formula & space group & case & theory & remark & result \\
\hline
the aqueous equilibrium [Mg(H2O)6]²⁺ + NH3 ⇌ [Mg(NH3)(H2O)5]²⁺ + H2O & - & - & ωB97M-V/C-PCM//B3LYP-D4 with no outer waters & the same calculation in ωB97M-V/SMD missed its lab check & decadic logarithm of the complexation constant at 25 °C 2.2 \\
MoS$_2$/MoS$_2$/WS$_2$ trilayer (bottom to top) with AbA CaC AcA stacking & - & sites labeled bottom to top, uppercase for anions and lowercase for cations, strained to the same lattice parameter & r²SCAN+rVV10 & not checked against measurements & interlayer distance between the facing atomic planes of layers 1 and 2 from the bottom 3.100 angstrom; interlayer distance between the facing atomic planes of layers 2 and 3 from the bottom 3.130 angstrom \\
gas-phase dissociation LaH(NHMe)2 → LaH(NHMe) + NHMe & - & - & B2GP-PLYP-D3(BJ)//ωB97X-D3(BJ) & not checked against measurements & bond dissociation energy (BDE) at 0 K 3.76 eV \\
perovskite SrTiO3 with 3 Ba for Sr in 4 formula units & - & lowest arrangement found, stress-free, space group Pm, pseudocubic axes a ≤ b ≤ c, single domain at 0 K and fixed strain & r²SCAN+rVV10 with PBEsol's Born charges and ε∞ & this method missed its lab check; a lower form of the perovskite cell exists; functionals disagree over twofold along one direction; the cell is polar, so this may be a frozen ferroelectric's response; omits the quantum motion that keeps real SrTiO3 non-polar & mean zero-frequency dielectric permittivity ε(0) 69.6; static dielectric constant along a 78.5; static relative permittivity along the b axis 65.1; static k value in the c direction 65.1 \\
isolated Rh adatom on Rh(111) & - & - & PBEsol & the same calculation in r2SCAN+rVV10 missed its lab check on metal adatoms; functionals disagree on its spin & atomic adsorption energy with respect to the isolated atom (negative means binding) -4.954 eV \\
single ruthenium adatom at a B step with a triangular microfacet on Ru(0001), with Ag in every third edge site & - & - & RPBE & the same calculation in r2SCAN+rVV10 missed its lab check on metal adatoms; the adatom is metastable, as it's lower once it enters or rearranges the surface; functionals disagree on its spin; the added element's arrangement is assumed & atomic adsorption energy at the ascending step edge, relative to the free atom (negative if bound) -5.164 eV \\
sinoite (Si$_2$N$_2$O) & - & N$_\text{O}$–V$_\text{O}$ center, charge +2, spin 1/2, about Cs symmetry, nucleus: Si with 4 N at 1.68 to 1.75 Å, 1.68 Å from the atom with the most spin, mean of 2 alike & r²SCAN on HSE06 geometries & the isotropic part lacks core polarization & ²⁹Si Fermi contact term 35.2 MHz; silicon-29 dipolar hyperfine coupling constant (A∥ − A$_{iso}$)/2 -0.88 MHz \\
wurtzite GaN co-doped with Zn (16.7% of cation sites) and Ge (16.7% of cation sites) & - & relaxed lattice parameters and positions (zero stress), one Ga$_{32}$Zn$_8$Ge$_8$N$_{48}$ SQS, no configurational averaging & HSE06 & this method missed its lab check & calculated band gap (counting any defect levels) 2.2 eV \\
diamond cubic Si & Fd$\bar{3}$m & Sc$_\text{i}$, charge +2, spin 1/2, about C3v symmetry, nucleus: Si with 4 Si at 2.33 to 2.35 Å, 4.82 Å from the atom with the most spin & PBEsol on HSE06 geometries & - & net unpaired spin inside the atomic Voronoi polyhedron 0.004 electrons \\
aqueous reaction of the HF$_2$⁻ ion with Zr(OH)$_3$-NH$_2$ (a model cluster for the oxidised surface of zirconium nitride) that breaks the Zr–N bond & - & 3 extra explicit H2O, [etchant] = 1 M, incoming ligand coordinates to the metal first & ωB97M-V/C-PCM//B3LYP-D4 & this method missed its lab check; includes the metal's uptake of water; the metal may hold too few waters & ΔG of the reactant complex vs. separated reactants (25 °C) -120.9 kJ mol⁻¹; relative Gibbs energy of TS1 (Zr-F formation, 25 °C, separated reactants taken as zero) -92.7 kJ mol⁻¹; Gibbs energy change at 25 °C from the separated reactants to the first intermediate (bond uncleaved, metal bearing a new group other than water) -164.0 kJ mol⁻¹; ΔG of TS2 vs. separated reactants (Zr–F formation, 25 °C) -131.1 kJ mol⁻¹; ΔG(separated reactants → Int2) at 25 °C, with the bond still intact and a new ligand other than water on the metal -201.0 kJ mol⁻¹; relative Gibbs energy of TS3 (Zr-N scission, 25 °C, separated reactants = 0) -144.5 kJ mol⁻¹ \\
otherwise H-terminated 4H-SiC(0001) with bilayer steps & - & reaction CH3* + H* → CH2* + H2(g) (elimination from an adsorbed fragment; the group's H leaves with the other site's H, and its C atom bonds to that site) at an atom of a step's edge and a top atom bonded to it (C-CH3 and Si-H), 2.62 nm² surface cell & HSE06-D3(BJ)//r²SCAN+rVV10 & not checked against measurements & activation energy 3.55 eV; reverse activation energy from the adsorbed products 1.17 eV \\
α-cristobalite SiO$_2$(101) surface with 4.9 single silanol groups per nm² & - & band of the antisymmetric Si-H stretch of SiH3 bonded to O (one mode per cell) at the reacting site after the step Hf-O-H* + SiH3(NiPr2) → Hf-O-SiH3* + HNiPr2 (earlier: HfCl4 binds at O-H and loses Cl as HCl, then H2O replaces the grafted group's Cl with OH, releasing HCl (three times)), cell area 1.6 nm² & rev-vdW-DF2 & not checked against measurements; the product may have lower forms & infrared intensity I$_⊥$ (per cell, field perpendicular to the surface plane) 43 km/mol \\